Computed values

C interstitial at the coincidence-site-lattice interface between RuAl(110) and Ta-terminated TaN(0001) with the WC structure, most stable interstitial site, one solute atom per 1.51 nm², matched at 6:10 surface cells, rotated by 24.7°, TaN strained by 1.6% and -0.5% by DFT (r2SCAN) (remark: not checked against measurements; an idealized interface, with no sites tried inside the TaN) → energy of the segregated solute minus that of the solute at an interstitial site in bulk RuAl -1.26 eV
interstitial oxygen at the commensurate Ti(0001)/RuAl(110) interface, 1.26 nm² of interface per solute atom, supercell with 10:18 surface cells, rotation angle 5.3°, in-plane strains in Ti of -2.2% and -4.2% by RPBE (remark: not checked against measurements; an idealized interface, with no sites tried inside the Ti; a lower, rearranged form isn't counted) → ΔE_seg for the preferred segregation site, vs an interstitial site in bulk RuAl (<0 = bound) -3.45 eV
RuAl(110) / cubic 3C-SiC(111) (Si-terminated) coincidence interface containing interstitial H, Γ = 1/1.64 atoms/nm², 13:20 interface supercell, twisted by 16.1°, SiC lattice strained 0.8% and -1.3% by RPBE (remark: not checked against measurements; an idealized interface, with no sites tried inside the SiC) → ΔE_seg for the preferred segregation site, vs an interstitial site in bulk RuAl (<0 = bound) -0.67 eV
interstitial hydrogen at the Σ = 9 (221)[1-10] symmetrical tilt grain boundary in RuAl with the CsCl structure, ground-state interstitial site, Γ = 1/0.80 atoms/nm² by DFT (r2SCAN) (remark: not checked against measurements) → energy of the segregated solute minus that of the solute at an interstitial site in bulk RuAl -0.44 eV
interstitial H at the metastable form of the coincidence interface of RuAl(110) with O-terminated α-quartz SiO2(0001), one solute atom per 1.26 nm², matched at 10:6 surface cells, rotated by 0°, SiO2 strained by 1.1% and -1% by DFT (r2SCAN) (remark: not checked against measurements; an idealized interface, with no sites tried inside the SiO2; the partner has distorted; the clean interface may be only metastable; may not be fully relaxed; the host has moments that may be an artifact; the interface was relaxed in a higher electronic state) → ΔE_seg for the preferred segregation site, vs an interstitial site in bulk RuAl (<0 = bound) -1.17 eV